Task: estimate the HSE06-D3(BJ)//r2SCAN+rVV10 result for the reaction H* + H* → H2(g) (recombinative desorption) at two bonded surface atoms (C-H and C-H) on H-saturated diamond(110) (in-plane supercell area 1.07 nm²) (remark: not checked against measurements).
Answer: overall reaction energy, products separated 3.68 eV, reaction energy to the adsorbed products, before desorption 3.59 eV and energy needed to release the adsorbed product into the gas phase 0.09 eV

Task: estimate the HSE06 on r2SCAN geometries result for a Zn atom (bonded to 4 O; 3.06 Å from the defect) at an O vacancy (charge +2; the missing O was bonded to 2 Ga and 1 Zn; nearest metals Zn at 2.6 Å, Ga at 2.9 Å, Ga at 3.0 Å, Zn at 3.1 Å and Zn at 3.2 Å) in non-crystalline In–Ga–Zn oxide with [In]:[Ga]:[Zn] = 1:1:2 (remark: such values missed their lab check; a learned potential made the glass; includes a lasting rearrangement of the glass).
Answer: ⁶⁷Zn quadrupolar coupling constant C_Q -15.4 MHz

Task: estimate the HSE06 hybrid DFT result for Pt substituting for Zr in monoclinic zirconium(IV) oxide (space group P21/c) (total spin moment of 1 μB in the -1 charge state and 0 μB in the -2 charge state, with a metastable structure in the -2 charge state) (remark: one charge is never the lowest (negative U); the host also self-traps holes; such energies were too low in their lab check).
Answer: vertical emission energy for radiative hole capture at charge state -2 2.54 eV and E_opt (vertical), hole photoionization to the valence band from charge -1 4.94 eV

Q: What does HSE06 hybrid DFT give for Al on Hf's site next to Si on Hf's site in HfZrO4 (space group Pc) (polar orthorhombic phase, Hf and Zr in alternate (001) planes, charge 0, spin 1/2, about C1 symmetry, nucleus: Al with 6 O at 1.83 to 2.08 Å, part of the defect, 1.83 Å from the atom with the most spin) (remark: a lower, rearranged state exists)?
A: The ²⁷Al quadrupolar coupling constant is -7.68 MHz, the asymmetry parameter η is 0.51, the ∫(ρ↑ − ρ↓) dV over the atom's Voronoi cell is -0.009 electrons, the PAW-sphere s spin population of the atom is -0.003 electrons, the PAW-sphere p spin population of the atom is -0.005 electrons and the d contribution to the site's PAW-sphere spin magnetisation is -0.001 electrons.

Task: estimate the r2SCAN+rVV10 result for the reaction Sr-O + HF → Sr-F + H-O of one molecule with one Sr-O bond in amorphous SrTiO3 network (one Sr–O bond (2.66 Å, chosen for a low saddle-point energy), Sr under attack 7-fold coordinated by O, leaving O shared by 1 Ti and 3 Sr at 81°, 107° and 136° to the bond) (remark: this method missed its lab check on reaction energies; a learned potential made the glass; other bonds change too; the search is unsure in glasses with a metal; the molecule falls apart with no barrier; the attacked bond doesn't fully break).
Answer: reaction energy relative to the gas-phase molecule and the pristine glass (negative = exothermic) -1.52 eV

Q: What does RPBE on rescaled r2SCAN geometries give for a He interstitial in gold dialuminide (space group Fm-3m) (p(He) = 1 bar, compound formation neglected) (remark: not checked against measurements)?
A: The log₁₀ solubility of He (He/host atomic ratio) at 100 °C is -22.6, the log₁₀ solubility of He (He/host atomic ratio) at 400 °C is -15.5 and the log₁₀ solubility of He (He/host atomic ratio) at 800 °C is -12.2.

Task: estimate the r2SCAN meta-GGA result for a complex of S substituting for C and Mg substituting for Si in 4H-carborundum (4H polytype, charge +1, C3v symmetry, local vibrational mode: the 2nd highest of 2, mostly of atoms other than the defect's Mg, in a phonon gap) (remark: its lab check passed, but had no case like this; a nearby empty level may soften the modes too much).
Answer: isotopic shift Δω in the harmonic approximation (¹³C relative to ¹²C at a site 2.07 Å from the Mg of the defect) -12.7 cm⁻¹

Q: What does r2SCAN meta-GGA give for an In atom (with a share of the trapped electrons; neighbours O at 2.18, 2.20, 2.30 and 2.38 Å; nearest metal Ga at 2.70 Å; 1.98 Å from the defect) at an O vacancy (charge 0; the missing O was bonded to 1 In and 3 Ga; nearest metals Ga at 1.4 Å, In at 2.0 Å, Ga at 2.3 Å, Ga at 2.6 Å and Ga at 3.5 Å) in amorphous In-Ga-Zn oxide (In:Ga:Zn = 1:2:1) (remark: not checked against measurements; a learned potential made the glass; with the core hole its sign may differ)?
A: The In 1s binding energy shift without final-state effects, relative to the In average in the defect-free film is 0.40 eV and the initial-state In 1s core-level binding energy shift relative to the same atom in the defect-free structure is -0.06 eV.

Q: What does r2SCAN molecular dynamics give for the recoil ejection of W from the surface of H/W(110) at a coverage of 1.2 atoms/nm² (outward normal kick of 11.1 eV, W site with 10 W-W and 1 W-H bonds to the surface, 1.10 Å down from the uppermost atom, 0.85 nm² surface cell at 0 K, one trajectory)?
A: The outward z-displacement of W at time 164.27 fs is 3.52 angstrom, the outward z-displacement of W at time 211.48 fs is 4.01 angstrom and the outward z-displacement of W at time 267.52 fs is 4.50 angstrom.

Task: estimate the HISS result for oxygen vacancy near the GeO2/Ge(001) interface (2.1 Å into the amorphous GeO2 from interface 1, total charge +1, reaction: Ge-H-Ge → Ge-Ge + H on a nearby anion) (remark: one path at one site in one model; the products have a lower arrangement; not checked against measurements).
Answer: back-reaction barrier, Eb,rev 2.65 eV and energy of the final state relative to the initial state -1.07 eV

Task: estimate the LAK on r2SCAN geometries result for a Ga atom (bonded to 5 O; 3.65 Å from the defect) at an O vacancy holding two H (charge 0; as two H on metals; the missing O was bonded to 3 Ga; nearest metals Ga at 1.8 Å, Ga at 1.9 Å, Ga at 2.0 Å, Ga at 2.8 Å and Ga at 3.2 Å) in amorphous form of Ga2O3 (remark: such values missed their lab check; a learned potential made the glass; the sign means little, as η is near 1).
Answer: ⁷¹Ga quadrupolar coupling constant C_Q 18.3 MHz

Task: estimate the r2SCAN+rVV10 result for one H2 molecule in Si52N56H16 supercell representing Si-rich amorphous SiN:H with 13 at% H (in one cell's bottleneck (nearest atom of the empty glass 1.35 Å from its center), at the TS, where the tightest contact is H···H at 1.55 Å) (remark: the glass is a bond-switching model; what the saddle joins is unconfirmed; a lower path may be missing; the top is approximate, as no saddle converged).
Answer: overall charge on the molecule by Bader partitioning -0.06 e, guest molecule bond length 0.736 angstrom, Δr_max of the host atoms 0.52 angstrom and glass strain energy 0.57 eV

Q: What does r2SCAN meta-GGA give for an N vacancy near the interface of SiO2 on GaN(1-100) (0.5 Å into the GaN from interface 1) (remark: one site in one model; a metastable level in HSE06; the defect moves or rebonds away from this site; includes a wider rearrangement of the stack; the same calculation in HSE06 missed its lab check)?
A: The +3/+2 trap level above the GaN valence band edge is 1.38 eV.

Q: What does PBEsol on r2SCAN geometries give for vacancy-mediated Y diffusion in rhodium aluminide (space group Pm-3m) (substituting for Rh, as a complex with a vacant Rh site) (remark: the same calculation in r2SCAN missed its lab check; may not be converged with the cell's size; an upper bound)?
A: The activation energy of diffusion at a fixed vacancy concentration is 3.34 eV.

Task: estimate the RPBE result for interstitial C next to a vacancy of Y in Al3Y (space group P63/mmc) (remark: not checked against measurements; probably only metastable against splitting into two defects).
Answer: formation energy above that of the most favorable C site, at the Al-rich extreme where the formation energy of a native defect falls to zero 1.12 eV, formation energy above that of the most favorable C site, at the Y-rich extreme where the formation energy of a native defect falls to zero 4.19 eV and E_f − E_f,min for C sites at mid-range chemical potentials 2.66 eV

Q: What does r2SCAN meta-GGA give for a Rh interstitial in monoclinic hafnium(IV) oxide (space group P21/c) (ground-state structure at each charge state q) (remark: the supercell may bias an open shell's anisotropy; not checked against measurements)?
A: The dE_f/dε_∥ ((001) biaxial strain, tension positive, charge state +2, EF = E_VBM) is -130 meV/% and the first derivative of the defect formation energy with respect to tensile strain, [100] uniaxial stress, q = +2, Fermi level pinned at the top of the valence band is -23 meV/%.

Q: What does r2SCAN meta-GGA give for an O atom (bonded to 1 In and 3 Ga; 2.88 Å from the defect) at an O vacancy (charge 0; the missing O was bonded to 2 In and 1 Ga; nearest metals In at 1.6 Å, Ga at 1.8 Å, In at 2.7 Å, Ga at 3.0 Å and Ga at 3.3 Å) in amorphous In-Ga-O with In:Ga = 1:2 (remark: not checked against measurements; a learned potential made the glass; with the core hole its sign may differ)?
A: The O 1s binding energy shift without final-state effects, relative to the O average in the defect-free film is 0.58 eV and the initial-state O 1s core-level binding energy shift relative to the same atom in the defect-free structure is -0.13 eV.

Q: What does RPBE on r2SCAN geometries give for vacancy-mediated Rh diffusion in niobium subnitride (space group P-31m) (substituting for Nb, as a complex with a vacant Nb site) (remark: not checked against measurements; activation energies built on it missed their lab check)?
A: The activation energy for migration within the (001) plane is 2.85 eV, the upper bound on the 3D migration barrier is 3.06 eV and the E_saddle,max (solute hops) − E_min (solute–vacancy pair) is 1.83 eV.

Task: estimate the G₀W₀@r2SCAN + r2SCAN relaxation energies result for Sn substituting for Zn in zinc-blende ZnS (space group F-43m) (remark: the host's gap may be too narrow; not converged with the cell's size; not checked against measurements).
Answer: (2+/+) level relative to the valence band maximum 1.73 eV and (+/0) level relative to the valence band maximum 2.04 eV

Q: What does HSE06 on r2SCAN+rVV10 geometries give for 2D PbGeSe2 (SnS prototype), top Ge+Se, bottom Pb+Se (coherent switching, fixed cell) (remark: not checked against measurements; not at this method's own saddle)?
A: The transition barrier between opposite polarization states is 150.74 meV per 4-atom cell.

Q: What does TASK give for an O vacancy with added SH near the interface of amorphous Al2O3 on amorphous InGaZnO4 (in the amorphous InGaZnO4, 0.2 Å away from interface 1) (remark: one site in one model; the glass itself may hold the carrier; the passivant doesn't stay bonded at the defect; an unsure charge correction; the same calculation in HSE06 missed its lab check)?
A: The +5/+3 trap level above the valence band edge of amorphous InGaZnO4 is 0.62 eV.

Q: What does B3LYP-D4/C-PCM give for the second transition state in the aqueous cleavage of the Si-O bond of Si(CH3)(OH)2-OSiH3 (a cluster model of a low-k organosilicate) by acid hydrolysis with H3O⁺ (4 further explicit waters, etchant at 1 mol/L, associative path; at this point: Si-O breaks and H transfer)?
A: The silicon–oxygen separation along the bond to the leaving group is 2.079 angstrom and the modulus of the imaginary frequency ωi is 524 cm⁻¹.

Q: What does PBEsol ΔSCF on r2SCAN+rVV10 geometries give for a Cl atom (in ClSn; bonded to Sn, and to Ta of the surface) of reacted SnCl4 (split into Cl2Sn (on Ta) and 2 × Cl (on Ta)) on distorted cubic TaN(100) without adsorbates (adsorption density 0.65 nm⁻²) (remark: its lab check passed, but had no case like this; the thin slab distorts; the surface is metastable, as it has a lower form; the slab is probably too thin, so it may be 0.4 eV off; other products may be lower)?
A: The Cl 2p3/2 binding energy (referenced to the Fermi level, calibrated to one measured line) is 198.84 eV.

Q: What does HSE06 on r2SCAN+rVV10 geometries give for lithium- and silicon-codoped wurtzite AlN, with 2.08% and 4.17% of cation sites occupied, respectively (stress-free, one Al45Si2LiN48 SQS, most favourable unconstrained ferroelectric reversal path identified in a cell of 48 f.u.)?
A: The calculated Eg (at the transition state) is 4.67 eV.

Task: estimate the r2SCAN on r2SCAN+rVV10 geometries result for intact adsorbed N2O on clean anatase TiO2(101) (adsorption density 0.86 nm⁻²).
Answer: adsorbate-induced VL shift vs. the surface before adsorption -0.26 eV

Q: What does RPBE ΔSCF on r2SCAN+rVV10 geometries give for a C atom (bonded to O and Ru, and to 3 Co of the surface; one of 2 alike) of intact adsorbed tricarbonyl(1,3-cyclohexadiene)ruthenium on clean Co(0001) (adsorption density 1.19 nm⁻²) (remark: not checked against measurements)?
A: The core-level C 1s binding-energy shift (relative to C bonded to O and Ru in gaseous Ru(chd)(CO)3, after adding the adsorbate-free surface's work function) is -2.69 eV.

Q: What does r2SCAN ΔSCF give for an O atom (of a hydroxyl; neighbours Ga at 1.93 Å (which has 4 O), Ga at 2.15 Å (6 O); H at 0.966 Å; 0.97 Å from the defect) at interstitial H (charge -1; as a hydroxyl; nearest metals Ga at 2.5 Å, Ga at 2.7 Å, Ga at 3.1 Å, Ga at 3.3 Å and Ga at 3.3 Å) in amorphous Ga-Zn-O with Ga:Zn = 2:1 (remark: a learned potential made the glass; metals trap two of the electrons; includes a lasting rearrangement of the glass; without the cell's charged background, about 0.2 eV higher per unit of positive charge)?
A: The XPS chemical shift ΔEb of the O 1s level relative to its mean in the defect-free film is 0.89 eV.

Q: What does HSE06 hybrid DFT give for a complex of In substituting for Ga and Cd substituting for Ga in hexagonal gallium mononitride (charge +1, spin 1, about C1 symmetry, nucleus: In with 4 N at 2.10 to 2.12 Å, part of the defect, 5.15 Å from the atom with the most spin)?
A: The CQ(¹¹⁵In) is 100 MHz, the asymmetry parameter η is 0.07, the ∫(ρ↑ − ρ↓) dV over the atom's Voronoi cell is -0.002 electrons, the PAW-sphere s spin population of the atom is -0.006 electrons, the PAW-sphere p spin population of the atom is -0.002 electrons and the d contribution to the site's PAW-sphere spin magnetisation is 0.008 electrons.

Q: What does rev-vdW-DF2 give for an ordered monolayer of the carboxylic acid C12H22O2 (R-COOH → RCOO* + ½ H2, R = undec-10-enyl) on clean Au(111) (4.58 molecules/nm², 1 per cell) (remark: this kind of calculation missed its lab check; such tilts were far too large; without the herringbone reconstruction)?
A: The chain tilt angle from the surface normal is 37 °.

Task: estimate the HSE06 on r2SCAN+rVV10 geometries result for perovskite SrTiO3 with 4 Ba for Sr in 8 formula units (one quasi-random cell, (111) film clamped to the lattice of SrRuO3, space group Cc) (remark: not checked against measurements; for one orientation of the dopants).
Answer: calculated Eg 3.55 eV

Task: estimate the r2SCAN ΔSCF on r2SCAN+rVV10 geometries result for a Zr atom (in C9H17N2Zr; bonded to 2 N and 5 C, and to O of the surface) of the adsorbed product of the step O-H* + ZrCp(NMe2)3 → O-Zr(C5H5)(NMe2)2* + HNMe2 on Ge(100)(2×1) with 0.5 ML OH and 0.5 ML H paired on each dimer, with OH confined to one side of the row (adsorption density 0.78 nm⁻²) (remark: not checked against measurements; the product may have lower forms; less sure for a transition metal in a compound).
Answer: Zr 3d5/2 chemical shift relative to Zr bonded to 3 N and 5 C in gaseous cyclopentadienyltris(dimethylamido)zirconium -0.27 eV, initial-state part of the Zr 3d5/2 shift (relative to Zr bonded to 3 N and 5 C in gaseous ZrCp(NMe2)3) 0.78 eV and final-state (screening) part of the Zr 3d5/2 shift (relative to Zr bonded to 3 N and 5 C in gaseous ZrCp(NMe2)3) -1.05 eV

Task: estimate the DD-PBE0 on HSE06 geometries result for Ir substituting for Al in corundum (aluminum(III) oxide) (charge +1, spin 1/2, about C3 symmetry, nucleus: Ir with 6 O at 1.97 to 1.99 Å, part of the defect and with the most spin) (remark: transition-metal guests' couplings missed their lab check; much of the isotropic part may be the PAW potential's error; the PAW potential made test molecules' isotropic parts too large; the orbital term is left out, and may be large; the isotropic part lacks core polarization).
Answer: isotropic hyperfine constant a_iso of iridium-193 -92.8 MHz